| crystal | case | method | remark | segregation energy at the most favorable segregation site, referenced to the lowest-energy bulk Cu site (negative means segregation is favorable) [eV] |
|---|---|---|---|---|
| Ni at the Σ13 (320)[001] symmetric tilt grain boundary in fcc Cu | 1.45 solute atoms per nm² | r2SCAN | this method missed its lab check; the solute's site lies off the boundary plane | 0.00 |